When the (11-20) surface of MnSb2O6 in P-31m (10.4 Å film) is calculated with r2SCAN+rVV10, the net magnetic moment μ is 0.56 Bohr magnetons per atom.

When MnAgIn2Se2S2 in Fmm2 is calculated with vdW-DF2, the net magnetic moment μ is 0.53 Bohr magnetons per atom.

We ran r2SCAN on the (010) surface of Cu2NiO3 in Pmmn, No. 59 (4.7-Å-thick slab) (remark: not the ground state; doubtful) and found that its net magnetic moment μ is 0.41 Bohr magnetons per atom.

When Mn4GaC2As in P-6m2, No. 187 is calculated with HSE06, the net magnetic moment μ is 1.30 Bohr magnetons per atom.

When NiTaO4 in I4_1md, No. 109 is calculated with SOGGA, the net magnetic moment μ is 0.17 Bohr magnetons per atom.

We ran r2SCAN on a (11-20)-oriented film of IrCo2Ni (roughly 8 Å in thickness, outermost Co sites occupied by Rh) (remark: doubtful: this method may have relaxed the cell to another structure than the given one) and found that its net magnetic moment μ is 1.24 Bohr magnetons per atom.

We ran OFR2 on BaCa2RuFe2O9 in P3m1, No. 156 and found that its net magnetic moment μ is 0.68 Bohr magnetons per atom.

When a (0001)-oriented film of Sc2Ni6Si (thickness: approx. 11 Å, indexing: ordered cell, substitution: Fe for outermost Ni) is calculated with HSE06, the net magnetic moment μ is 0.80 Bohr magnetons per atom.

When the (100) surface of NpAu2Si2 in I4/mmm, No. 139 (8.3-Å-thick slab) is calculated with r2SCAN, the net magnetic moment μ is 0.87 Bohr magnetons per atom.

When the (101) surface of Ti2Co in I4/mmm, No. 139 (11.3-Å-thick slab) is calculated with BLYP, the net magnetic moment μ is 0.01 Bohr magnetons per atom.

We ran r2SCAN on the (111) surface of EuTl3 in Pm-3m, No. 221 (8.2-Å-thick slab) and found that its net magnetic moment μ is 1.84 Bohr magnetons per atom.

We ran TM on Mn2CuCoSe4 in P-42m, No. 111 (remark: doubtful) and found that its net magnetic moment μ is 0.75 Bohr magnetons per atom.

When CoPt4Zn in P4/mmm, No. 123 is calculated with r2SCAN, the net magnetic moment μ is 0.45 Bohr magnetons per atom.

When RuBiO4 in Cmcm is calculated with PBEsol, the net magnetic moment μ is 0.10 Bohr magnetons per atom.

When a (001)-oriented film of CeTeCl (roughly 8 Å in thickness, outermost Te sites occupied by Se) is calculated with TASK, the net magnetic moment μ is 0.33 Bohr magnetons per atom.

When YURh4B4C2 in Cmmm, No. 65 is calculated with HSE12, the net magnetic moment μ is 0.16 Bohr magnetons per atom.